Compound	System	Method	Remark	Result
ZrO2(001) (monoclinic, hydroxylated, 7.5 bridging OH/nm²)	band of the O-H stretch of OH bonded to two Zr (one mode per cell) at the reacting site after the step O-H* + MoO2Cl2 → O-MoO2Cl* + HCl, computational cell 1.1 nm² in area	r²SCAN+rVV10	the product may have lower forms	mean length of the stretching bonds 0.960 Å; Cartesian force constant between the bond's two atoms (along the bond) 50.5 eV/Å²
bare Al(111) surface	band of the symmetric Mo-C stretch of C bonded to Mo and O (one mode per cell) at the reacting site after the step Mo(CO)6 → Mo(CO)5* + CO*, computational cell 1.1 nm² in area	rev-vdW-DF2	the product may have lower forms	mean length of the stretching bonds 2.016 Å
low-cristobalite SiO2(101) (single-silanol coverage: 4.9 nm⁻²)	band of the symmetric N-C stretch of CH3 bonded to N (the lower in wavenumber of 2 such; one mode per cell) at the reacting site after the step Hf-O-H* + SiH(NMe2)3 → Hf-O-SiH(NMe2)2* + HNMe2 (earlier: HfCl4 binds at O-H and loses Cl as HCl, then H2O replaces the grafted group's Cl with OH, releasing HCl (three times)), computational cell 1.6 nm² in area	r²SCAN+rVV10	the product may have lower forms	mean length of the stretching bonds 1.474 Å; Cartesian force constant between the bond's two atoms (along the bond) 18.1 eV/Å²; share of the named motion in the band 53 %
otherwise H-covered Si(110)	band of the Si-H stretch of SiH bonded to two Cl and Ge (one mode per cell) at the reacting site after the step SiHCl3(g) → SiHCl2* + Cl* (at two bonded surface atoms (bare Ge and bare Ge)), 1.3 nm² cell	r²SCAN+rVV10	the product may have lower forms	mean length of the stretching bonds 1.473 Å; Cartesian force constant between the bond's two atoms (along the bond) 17.7 eV/Å²
bare α-Al2O3(0001)	band of the symmetric C-H stretch of CH3 bonded to Si (2 modes per cell) at the reacting site after the step SiMe2(NMe2)2 → SiMe2(NMe2)* + NMe2*, 1.4 nm² cell	DFT-PBEsol	other bonds also changed, which the equation doesn't show; the product may have lower forms	mean length of the stretching bonds 1.105 Å
bare Ir(111) surface	band of the Ir-H stretch of IrH bonded to 9 Ir (one mode per cell) at the reacting site before the step Et* + H* → C2H6 (earlier: C2H6 dissociates at a bond to H), computational cell 1.0 nm² in area	r²SCAN+rVV10	-	mean length of the stretching bonds 1.591 Å; Cartesian force constant between the bond's two atoms (along the bond) 16.6 eV/Å²
bare Ru(0001) surface	band of the Ru-O stretch of O bonded to Mo and Ru (mixed with the Mo-Cl stretch of Cl bonded to Mo; the higher in wavenumber of 2 such; one mode per cell) at the reacting site before the step MoO2Cl* → MoO2* + Cl* (earlier: MoO2Cl2 dissociates at its bond to Cl), computational cell 1.0 nm² in area	DFT-PBEsol	-	mean length of the stretching bonds 2.046 Å
amorphous InGaZnO4 surface carrying 6.9 × 10¹⁴ OH/cm²	band of the C-C stretch of CH3 bonded to C (the lower in wavenumber of 2 such; 2 modes per cell) at the reacting site before the step O-SiH2(NEt2)* + H2O → O-SiH2(OH)* + HNEt2 (earlier: SiH2(NEt2)2 binds at O-H and loses NEt2 as HNEt2), computational cell 1.2 nm² in area	r²SCAN+rVV10	one small patch, and a learned potential made the glass	mean length of the stretching bonds 1.521 Å; Cartesian force constant between the bond's two atoms (along the bond) 18.3 eV/Å²; share of the named motion in the band 25 %
β-Si3N4(0001) with 6.0 NH2 and 6.0 NH per nm²	band of the antisymmetric N-H stretch of weakly hydrogen-bonded NH2 bonded to Hf and Si (the lower in wavenumber of 2 such; one mode per cell) at the reacting site after the step N-H* + N-Hf(NH2)3* → (N)2Hf(NH2)2* + NH3 (earlier: HfCl4 binds at N-H and loses Cl as HCl, then NH3 replaces the grafted group's Cl with NH2, releasing HCl (three times)), 1.5 nm² cell	r²SCAN+rVV10	the product may have lower forms	mean length of the stretching bonds 1.019 Å; Cartesian force constant between the bond's two atoms (along the bond) 39.3 eV/Å²; hydrogen-bond length from H to N 2.25 Å
HfO2(001) (monoclinic, hydroxylated, 7.6 bridging OH/nm²)	band of the Mo-O stretch of O bonded to Mo (one mode per cell) at the reacting site before the step O-H* + O-MoO2Cl* → (O)2MoO2* + HCl (earlier: MoO2Cl2 binds at O-H and loses Cl as HCl), computational cell 1.1 nm² in area	DFT-PBEsol	-	mean length of the stretching bonds 1.694 Å
bare Mo(110)	band of the C-H stretch of CH3 bonded to N (the higher in wavenumber of 2 such; 2 modes per cell) at the reacting site before the step NMe2* + H* → HNMe2 (earlier: HNMe2 dissociates at a bond to H), 1.1 nm² cell	rev-vdW-DF2	-	mean length of the stretching bonds 1.108 Å
GaAs(110), with one OH on each top Ga and one H on each top As	band of the symmetric Si-C stretch of CH3 bonded to Si (one mode per cell) at the reacting site after the step O-H* + SiMe3(NMe2) → O-SiMe3* + HNMe2, 1.4 nm² cell	r²SCAN+rVV10	the product may have lower forms	mean length of the stretching bonds 1.869 Å; Cartesian force constant between the bond's two atoms (along the bond) 14.6 eV/Å²